DFT results

We ran r2SCAN+U on MgGaMoO4(110) surface (space group Imma) (a half layer of Ga termination above MgMoO4, from the bulk band edges) and found that its conduction band minimum below the vacuum level is 2.7 eV.

When BiAs3S6(001) surface (space group P21/m) (S termination above As, S and As, from the bulk band edges) is calculated with HSE06, the conduction band minimum below the vacuum level is 4.3 eV.

When the (201) surface of Ca2GeB2O7 (space group P-421m) (ending in O over O, O and B, from the bulk band edges) is calculated with r²SCAN, the conduction band minimum below the vacuum level is 1.0 eV.

When ordered Mg0.25Cd0.75Te(100) surface (space group P-43m) (a half layer of Cd termination above 2 Te, from the bulk band edges) is calculated with HSE06, the conduction band minimum below the vacuum level is 3.8 eV.

We ran r²SCAN on LaTaON2(001) surface (space group Fmmm) (TaON termination above LaN, from the bulk band edges) and found that its conduction band minimum below the vacuum level is 4.3 eV.

When NdBi2O4Cl(114) surface (space group P4/mmm) (BiO2 termination above NdCl, from the bulk band edges) is calculated with HSE06 (remark: 4f levels left out), the conduction band minimum below the vacuum level is 3.9 eV.

We ran HSE06 on Ag2GeTe3(11-1) surface (space group Cc) (a half layer of Ag termination above Te, from the bulk band edges) and found that its conduction band minimum below the vacuum level is 4.6 eV.

When pyrochlore Y2Ru2O7(110) surface (a half layer of O termination above a half layer of YRu, a half layer of O and YRuO3, from the bulk band edges) is calculated with HSE06, the conduction band minimum below the vacuum level is 3.7 eV.

We ran r2SCAN+U on Ba2MnO3(010) surface (space group C2/c) (2 Ba termination above 2 O, from the bulk band edges) and found that its conduction band minimum below the vacuum level is -0.6 eV.

We ran HSE06 on SrCa2V2O8(01-15) surface (space group R-3) (O termination above O and O, from the bulk band edges) and found that its conduction band minimum below the vacuum level is 3.0 eV.

We ran r²SCAN on Sm3MnAlS7(11-20) surface (space group P63) (Sm termination above SmS2, from the bulk band edges) (remark: 4f levels left out) and found that its conduction band minimum below the vacuum level is 2.2 eV.

When the (10-10) surface of paraelectric hexagonal YMnO3 (space group P63/mmc) (ending in MnO2 over Y2O2, from the bulk band edges) is calculated with r2SCAN+U, the conduction band minimum below the vacuum level is 3.9 eV.

We ran HSE06 on Ag3NSeO3(0001) surface (space group R3c) (a half layer of Ag termination above 3 O, from the bulk band edges) and found that its conduction band minimum below the vacuum level is 4.5 eV.

We ran r²SCAN on CaZrTeO6(11-24) surface (space group P-31c) (O termination above O and CaZrTeO2, from the bulk band edges) and found that its conduction band minimum below the vacuum level is 3.4 eV.

When PdU2S4(121) surface (space group Fdd2) (S termination above Pd2US, from the bulk band edges) is calculated with r²SCAN, the conduction band minimum below the vacuum level is 4.1 eV.

When HgBeSe2(101) surface (space group I-42d) (a half layer of Se termination above Hg, from the bulk band edges) is calculated with HSE06, the conduction band minimum below the vacuum level is 4.5 eV.

We ran HSE06 on stannite Cu2MnSnSe4(103) surface (space group I-42m) (Se termination above Mn, from the bulk band edges) and found that its conduction band minimum below the vacuum level is 5.2 eV.

We ran r²SCAN on monoclinic Nb12WO33(10-1) surface (O termination above a half layer of Nb, a half layer of O, O (out of 3 O), a half layer of Nb, 2 O (out of 3 O), a half layer of O, a half layer of Nb and O, from the bulk band edges) and found that its conduction band minimum below the vacuum level is 4.2 eV.

As measured, PbS (Fm-3m) has an electron affinity of 4.6 eV (300 K). We ran HSE06 on PbS(100) surface (space group Pnma) (S termination above Pb, from the bulk band edges) and found that its conduction band minimum below the vacuum level is 3.5 eV.

When rock-salt CsF(210) surface (space group Fm-3m) (a half layer of CsF termination above CsF, from the bulk band edges) is calculated with HSE06, the conduction band minimum below the vacuum level is -0.5 eV.

We ran HSE06 on Sr2IrO5(100) surface (space group Pnma) (a half layer of O termination above Sr, O and SrIrO2, from the bulk band edges) and found that its conduction band minimum below the vacuum level is 3.8 eV.

When ordered CuIn0.5Al0.5Se0.5S1.5(010) surface (space group P1) (Se termination above In, from the bulk band edges) is calculated with r²SCAN, the conduction band minimum below the vacuum level is 4.2 eV.

We ran HSE06 on SrMnSeO6(11-20) surface (space group P312) (O termination above O and O, from the bulk band edges) and found that its conduction band minimum below the vacuum level is 4.3 eV.

We ran HSE06 on LiMnVF6(100) surface (space group P42nm) (3 F termination above LiMnV, from the bulk band edges) and found that its conduction band minimum below the vacuum level is 4.0 eV.